amorphous In-Ga-Zn oxide (In:Ga:Zn = 1:4:1), O atom (bonded to 2 Ga and 1 Zn; 3.02 Å from the defect) at an O vacancy holding one H (charge -1; as H on metal; the missing O was bonded to 3 Ga and 1 Zn; nearest metals Ga at 1.5 Å, Ga at 1.8 Å, Zn at 2.2 Å, Ga at 2.4 Å and Zn at 3.4 Å); r²SCAN (remark: not checked against measurements; a learned potential made the glass; it may ionize in a larger cell; metals trap two of the electrons, and in HSE06 such forms are almost never as stable as charge +1; without the cell's charged background, about 0.2 eV higher per unit of positive charge; with the core hole its sign may differ); initial-state chemical shift of the O 1s binding energy from its mean in the defect-free film: -0.23 eV; ΔEB(O 1s, initial state) with respect to the same site in the defect-free cell: -0.18 eV
amorphous phase of In-Ga-Zn-O with 3:1:1 cation stoichiometry, O atom (bonded to 2 In and 2 Zn; 3.54 Å from the defect) at an O vacancy holding one H (charge -1; as H on metal; the missing O was bonded to 2 In and 2 Zn; nearest metals Zn at 1.7 Å, In at 1.9 Å, Zn at 2.2 Å, In at 2.4 Å and Zn at 3.3 Å); r²SCAN (remark: not checked against measurements; a learned potential made the glass; it may ionize in a larger cell; metals trap two of the electrons, and in HSE06 such forms are almost never as stable as charge +1; without the cell's charged background, about 0.2 eV higher per unit of positive charge; with the core hole its sign may differ); initial-state chemical shift of the O 1s binding energy from its mean in the defect-free film: -0.27 eV; ΔEB(O 1s, initial state) with respect to the same site in the defect-free cell: -0.17 eV
amorphous ternary oxide containing gallium and zinc in a mole ratio of 5 to 1, O atom (bonded to 3 Ga; 3.27 Å from the defect) at interstitial H (charge -1; as H on metal; nearest metals Zn at 1.7 Å, Ga at 1.7 Å, Ga at 2.6 Å, Ga at 2.6 Å and Ga at 3.3 Å); r²SCAN (remark: not checked against measurements; a learned potential made the glass; usually not the lowest form at this charge; without the cell's charged background, about 0.2 eV higher per unit of positive charge; with the core hole its sign may differ); initial-state chemical shift of the O 1s binding energy from its mean in the defect-free film: 0.35 eV; ΔEB(O 1s, initial state) with respect to the same site in the defect-free cell: -0.06 eV
amorphous ternary oxide containing indium and zinc in a mole ratio of 2 to 1, O atom (bonded to 2 In and 1 Zn; to 3 In and 1 Zn without the defect; 1.63 Å from the defect) at an O vacancy (charge 0; the missing O was bonded to 3 In and 1 Zn; nearest metals In at 2.0 Å, In at 2.1 Å, In at 2.5 Å, Zn at 2.8 Å and In at 3.0 Å); r²SCAN (remark: not checked against measurements; a learned potential made the glass; it may ionize in a larger cell; with the core hole its sign may differ); initial-state chemical shift of the O 1s binding energy from its mean in the defect-free film: 0.14 eV; ΔEB(O 1s, initial state) with respect to the same site in the defect-free cell: 0.16 eV
amorphous Ga-Zn oxide (Ga:Zn = 1:2), O atom (bonded to 2 Ga and 1 Zn; 3.05 Å from the defect) at an O vacancy (charge +2; the missing O was bonded to 2 Ga and 1 Zn; nearest metals Zn at 2.8 Å, Ga at 2.9 Å, Ga at 3.0 Å, Zn at 3.0 Å and Ga at 3.3 Å); r²SCAN (remark: not checked against measurements; a learned potential made the glass; includes a lasting rearrangement of the glass; without the cell's charged background, about 0.2 eV higher per unit of positive charge; with the core hole its sign may differ); initial-state chemical shift of the O 1s binding energy from its mean in the defect-free film: 0.49 eV; ΔEB(O 1s, initial state) with respect to the same site in the defect-free cell: 0.21 eV
amorphous ternary oxide containing gallium and zinc in a mole ratio of 1 to 1, O atom (bonded to 3 Ga; 3.53 Å from the defect) at an O vacancy (charge +2; the missing O was bonded to 2 Ga and 1 Zn; nearest metals Ga at 2.7 Å, Ga at 3.2 Å, Ga at 3.3 Å, Zn at 3.4 Å and Ga at 3.5 Å); r²SCAN (remark: not checked against measurements; a learned potential made the glass; includes a lasting rearrangement of the glass; without the cell's charged background, about 0.2 eV higher per unit of positive charge; with the core hole its sign may differ); initial-state chemical shift of the O 1s binding energy from its mean in the defect-free film: 0.43 eV; ΔEB(O 1s, initial state) with respect to the same site in the defect-free cell: 0.04 eV
amorphous phase of In-Ga-Zn-O with 1:3:2 cation stoichiometry, O atom (bonded to 2 Ga and 1 Zn; to 2 Ga and 2 Zn without the defect; 3.93 Å from the defect) at interstitial H (charge -1; as H on metal; nearest metals Ga at 1.6 Å, Zn at 1.8 Å, Ga at 3.1 Å, In at 3.2 Å and Ga at 3.3 Å); r²SCAN (remark: not checked against measurements; a learned potential made the glass; usually not the lowest form at this charge; without the cell's charged background, about 0.2 eV higher per unit of positive charge; with the core hole its sign may differ); initial-state chemical shift of the O 1s binding energy from its mean in the defect-free film: -0.34 eV; ΔEB(O 1s, initial state) with respect to the same site in the defect-free cell: -0.25 eV
amorphous ternary oxide containing indium and gallium in a mole ratio of 1 to 5, O atom (bonded to 3 Ga; 3.72 Å from the defect) at an O vacancy holding one H (charge +1; as H on metal; the missing O was bonded to 3 Ga; nearest metals Ga at 1.9 Å, Ga at 2.1 Å, Ga at 2.4 Å, Ga at 3.4 Å and Ga at 3.6 Å); r²SCAN (remark: not checked against measurements; a learned potential made the glass; includes a lasting rearrangement of the glass; without the cell's charged background, about 0.2 eV higher per unit of positive charge; with the core hole its sign may differ); initial-state chemical shift of the O 1s binding energy from its mean in the defect-free film: 0.47 eV; ΔEB(O 1s, initial state) with respect to the same site in the defect-free cell: -0.14 eV
amorphous In-Ga oxide (In:Ga = 1:1), O atom (bonded to 2 In and 1 Ga; 2.84 Å from the defect) at an O vacancy holding one H (charge -1; as H on metal; the missing O was bonded to 4 In; nearest metals In at 2.0 Å, In at 2.1 Å, In at 2.3 Å, In at 2.4 Å and In at 3.8 Å); r²SCAN (remark: not checked against measurements; a learned potential made the glass; it may ionize in a larger cell; metals trap two of the electrons, and in HSE06 such forms are almost never as stable as charge +1; without the cell's charged background, about 0.2 eV higher per unit of positive charge; with the core hole its sign may differ); initial-state chemical shift of the O 1s binding energy from its mean in the defect-free film: -0.41 eV; ΔEB(O 1s, initial state) with respect to the same site in the defect-free cell: -0.03 eV
amorphous phase of In-Ga-Zn-O with 10:1:1 cation stoichiometry, O atom (bonded to 3 In and 1 Ga; 3.28 Å from the defect) at an O vacancy (charge +2; the missing O was bonded to 4 In; nearest metals In at 2.3 Å, In at 2.5 Å, In at 2.5 Å, In at 3.1 Å and In at 3.6 Å); r²SCAN (remark: not checked against measurements; a learned potential made the glass; without the cell's charged background, about 0.2 eV higher per unit of positive charge; with the core hole its sign may differ); initial-state chemical shift of the O 1s binding energy from its mean in the defect-free film: 0.38 eV; ΔEB(O 1s, initial state) with respect to the same site in the defect-free cell: 0.03 eV
amorphous ternary oxide containing indium and zinc in a mole ratio of 1 to 2, O atom (bonded to 1 In and 3 Zn; 2.98 Å from the defect) at an O vacancy holding one H (charge +1; as H on metal; the missing O was bonded to 1 In and 3 Zn; nearest metals Zn at 1.9 Å, Zn at 1.9 Å, In at 2.4 Å, Zn at 2.8 Å and In at 3.0 Å); r²SCAN (remark: not checked against measurements; a learned potential made the glass; includes a lasting rearrangement of the glass; without the cell's charged background, about 0.2 eV higher per unit of positive charge; with the core hole its sign may differ); initial-state chemical shift of the O 1s binding energy from its mean in the defect-free film: -0.10 eV; ΔEB(O 1s, initial state) with respect to the same site in the defect-free cell: -0.02 eV
amorphous phase of In-Ga-Zn-O with 2:3:1 cation stoichiometry, O atom (bonded to 3 Ga; 2.85 Å from the defect) at an O vacancy (charge +2; the missing O was bonded to 2 In and 2 Ga; nearest metals Ga at 2.1 Å, In at 2.3 Å, Ga at 2.4 Å, In at 2.7 Å and Ga at 3.3 Å); r²SCAN (remark: not checked against measurements; a learned potential made the glass; without the cell's charged background, about 0.2 eV higher per unit of positive charge; with the core hole its sign may differ); initial-state chemical shift of the O 1s binding energy from its mean in the defect-free film: 0.05 eV; ΔEB(O 1s, initial state) with respect to the same site in the defect-free cell: 0.36 eV
amorphous phase of In-Ga-Zn-O with 1:1:2 cation stoichiometry, O atom (bonded to 2 In and 1 Ga; 3.49 Å from the defect) at an O vacancy (charge 0; the missing O was bonded to 1 In, 1 Ga and 2 Zn; nearest metals Ga at 1.6 Å, In at 1.6 Å, Zn at 2.7 Å, Zn at 2.9 Å and Ga at 3.1 Å); r²SCAN (remark: not checked against measurements; a learned potential made the glass; with the core hole its sign may differ); initial-state chemical shift of the O 1s binding energy from its mean in the defect-free film: -0.07 eV; ΔEB(O 1s, initial state) with respect to the same site in the defect-free cell: -0.08 eV
amorphous ternary oxide containing indium and gallium in a mole ratio of 2 to 1, O atom (bonded to 3 In and 1 Ga; 3.07 Å from the defect) at an O vacancy holding one H (charge -1; as H on metal; the missing O was bonded to 2 In and 1 Ga; nearest metals In at 1.6 Å, Ga at 1.8 Å, In at 2.2 Å, In at 3.5 Å and In at 3.5 Å); r²SCAN (remark: not checked against measurements; a learned potential made the glass; it may ionize in a larger cell; metals trap two of the electrons, and in HSE06 such forms are almost never as stable as charge +1; without the cell's charged background, about 0.2 eV higher per unit of positive charge; with the core hole its sign may differ); initial-state chemical shift of the O 1s binding energy from its mean in the defect-free film: 0.45 eV; ΔEB(O 1s, initial state) with respect to the same site in the defect-free cell: -0.05 eV
a-InGaZnO4 cooled at a rate of 3 × 10¹² K/s, O atom (bonded to 2 In, 1 Ga and 1 Zn; to 1 In, 1 Ga and 1 Zn without the defect; 3.15 Å from the defect) at an O vacancy with one H 2.2 Å away (charge -1; as H on metal; the missing O was bonded to 1 In, 1 Ga and 2 Zn; the metals nearest to the vacant site are Ga at 1.7 Å, Zn at 1.8 Å, Zn at 2.3 Å, In at 2.4 Å and Zn at 2.9 Å); r²SCAN (remark: not checked against measurements; a learned potential made the glass; metals trap two of the electrons, and in HSE06 such forms are almost never as stable as charge +1; without the cell's charged background, about 0.2 eV higher per unit of positive charge; with the core hole its sign may differ); initial-state chemical shift of the O 1s binding energy from its mean in the defect-free film: 0.43 eV; ΔEB(O 1s, initial state) with respect to the same site in the defect-free cell: 0.10 eV
amorphous phase of In-Ga-Zn-O with 3:2:1 cation stoichiometry, O atom (neighbours Ga at 1.88 Å (which has 4 O), Ga at 1.95 Å (5 O), In at 2.18 Å (6 O), Zn at 2.22 Å (5 O); 3.56 Å from the defect) at interstitial H (charge -1; as H on metal; nearest metals Ga at 1.6 Å, Zn at 1.8 Å, Ga at 2.9 Å, Ga at 3.2 Å and In at 3.4 Å); r²SCAN (remark: not checked against measurements; a learned potential made the glass; usually not the lowest form at this charge; without the cell's charged background, about 0.2 eV higher per unit of positive charge; with the core hole its sign may differ); initial-state chemical shift of the O 1s binding energy from its mean in the defect-free film: 0.19 eV; ΔEB(O 1s, initial state) with respect to the same site in the defect-free cell: -0.26 eV
amorphous ternary oxide containing gallium and zinc in a mole ratio of 2 to 1, O atom (bonded to 2 Ga and 1 Zn; 3.45 Å from the defect) at interstitial H (charge -1; as a hydroxyl; nearest metals Ga at 2.5 Å, Zn at 2.5 Å, Zn at 2.5 Å, Zn at 2.6 Å and Ga at 2.7 Å); r²SCAN (remark: not checked against measurements; a learned potential made the glass; metals trap two of the electrons; includes a lasting rearrangement of the glass; without the cell's charged background, about 0.2 eV higher per unit of positive charge; with the core hole its sign may differ); initial-state chemical shift of the O 1s binding energy from its mean in the defect-free film: -0.03 eV; ΔEB(O 1s, initial state) with respect to the same site in the defect-free cell: 0.18 eV
amorphous In-Ga oxide (In:Ga = 1:2), O atom (bonded to 3 In and 1 Ga; 2.88 Å from the defect) at an O vacancy (charge +2; the missing O was bonded to 2 Ga; nearest metals Ga at 2.2 Å, Ga at 2.7 Å, Ga at 2.9 Å, In at 3.4 Å and In at 3.5 Å); r²SCAN (remark: not checked against measurements; a learned potential made the glass; without the cell's charged background, about 0.2 eV higher per unit of positive charge; with the core hole its sign may differ); initial-state chemical shift of the O 1s binding energy from its mean in the defect-free film: 0.66 eV; ΔEB(O 1s, initial state) with respect to the same site in the defect-free cell: 0.08 eV
amorphous ternary oxide containing indium and zinc in a mole ratio of 5 to 1, O atom (bonded to 3 In and 1 Zn; 3.87 Å from the defect) at interstitial H (charge -1; as H on metal; nearest metals In at 1.8 Å, Zn at 1.9 Å, In at 2.8 Å, Zn at 2.9 Å and In at 2.9 Å); r²SCAN (remark: not checked against measurements; a learned potential made the glass; usually not the lowest form at this charge; without the cell's charged background, about 0.2 eV higher per unit of positive charge; with the core hole its sign may differ); initial-state chemical shift of the O 1s binding energy from its mean in the defect-free film: 0.13 eV; ΔEB(O 1s, initial state) with respect to the same site in the defect-free cell: 0.19 eV
Ga2O3 with an amorphous structure, O atom (bonded to 2 Ga; 3.21 Å from the defect) at interstitial H (charge +1; as a hydroxyl; nearest metals Ga at 2.4 Å, Ga at 2.7 Å, Ga at 3.1 Å, Ga at 3.3 Å and Ga at 3.3 Å); r²SCAN (remark: not checked against measurements; a learned potential made the glass; without the cell's charged background, about 0.2 eV higher per unit of positive charge; with the core hole its sign may differ); initial-state chemical shift of the O 1s binding energy from its mean in the defect-free film: -1.05 eV; ΔEB(O 1s, initial state) with respect to the same site in the defect-free cell: 0.04 eV
amorphous In-Ga oxide (In:Ga = 3:1), O atom (bonded to 3 In and 1 Ga; 2.90 Å from the defect) at interstitial H (charge -1; as a hydroxyl; nearest metals Ga at 2.3 Å, Ga at 2.4 Å, In at 2.8 Å, In at 3.0 Å and In at 3.1 Å); r²SCAN (remark: not checked against measurements; a learned potential made the glass; it may ionize in a larger cell; metals trap two of the electrons, and in HSE06 such forms are almost never as stable as charge +1; without the cell's charged background, about 0.2 eV higher per unit of positive charge; with the core hole its sign may differ); initial-state chemical shift of the O 1s binding energy from its mean in the defect-free film: 0.36 eV; ΔEB(O 1s, initial state) with respect to the same site in the defect-free cell: 0.06 eV
amorphous phase of In-Ga-Zn-O with 2:1:3 cation stoichiometry, O atom (bonded to 1 In and 3 Zn; 2.62 Å from the defect) at an O vacancy holding two H (charge +2; as one H on metal and a hydroxyl; the missing O was bonded to 3 In and 1 Zn; nearest metals In at 2.1 Å, In at 2.1 Å, Zn at 2.5 Å, In at 2.6 Å and Zn at 3.2 Å); r²SCAN (remark: not checked against measurements; a learned potential made the glass; without the cell's charged background, about 0.2 eV higher per unit of positive charge; with the core hole its sign may differ); initial-state chemical shift of the O 1s binding energy from its mean in the defect-free film: 0.93 eV; ΔEB(O 1s, initial state) with respect to the same site in the defect-free cell: 0.46 eV
amorphous phase of In-Ga-Zn-O with 2:1:2 cation stoichiometry, O atom (bonded to 2 In and 1 Zn; 2.45 Å from the defect) at an O vacancy with one H 2.2 Å away (charge -1; as H on metal; the missing O was bonded to 3 In and 1 Ga; the metals nearest to the vacant site are Ga at 1.6 Å, In at 2.2 Å, In at 2.5 Å, In at 2.5 Å and Ga at 3.4 Å); r²SCAN (remark: not checked against measurements; a learned potential made the glass; it may ionize in a larger cell; metals trap two of the electrons, and in HSE06 such forms are almost never as stable as charge +1; without the cell's charged background, about 0.2 eV higher per unit of positive charge; with the core hole its sign may differ); initial-state chemical shift of the O 1s binding energy from its mean in the defect-free film: -0.85 eV; ΔEB(O 1s, initial state) with respect to the same site in the defect-free cell: -0.21 eV
amorphous phase of In-Ga-Zn-O with 1:2:1 cation stoichiometry, O atom (bonded to 2 Ga and 1 Zn; 3.51 Å from the defect) at interstitial H (charge -1; as H on metal; nearest metals In at 1.7 Å, Ga at 1.8 Å, Ga at 2.5 Å, Zn at 3.1 Å and Ga at 3.4 Å); r²SCAN (remark: not checked against measurements; a learned potential made the glass; usually not the lowest form at this charge; includes a lasting rearrangement of the glass; without the cell's charged background, about 0.2 eV higher per unit of positive charge; with the core hole its sign may differ); initial-state chemical shift of the O 1s binding energy from its mean in the defect-free film: 0.28 eV; ΔEB(O 1s, initial state) with respect to the same site in the defect-free cell: -0.46 eV